First-principles data

formula	space group	method	remark	electron effective mass m* [mₑ]
PbN₃Br	P2₁/m	HSE06	doubtful	0.64
Au₂HgGeS₄	Pmn2₁	PBEsol	-	0.46
YScIn2N4	P4mm	PBEsol	-	0.28
BaCaCdAsBi	Cmc2₁	GLLB-SC	-	0.09